compound, space group, case, method, result
Sn2BO3Br, "P321, trigonal", -, AM05, single-crystal elastic constant C13 14.39 GPa; single-crystal elastic constant C33 34.16 GPa; single-crystal elastic constant C44 13.36 GPa; Poisson's ratio (Voigt–Reuss–Hill average) 0.300; longitudinal acoustic velocity (polycrystalline average) 3.404 km/s; aggregate shear-wave velocity VS 1.818 km/s
Rh (elemental rhodium), -, "+2% biaxial strain in the (110) plane, other dimensions held", SevenNet-0 (machine-learned potential), energy relative to the unstrained structure 18.50 meV atom⁻¹; half-trace of the in-plane stress tensor (compression negative) 9.869 GPa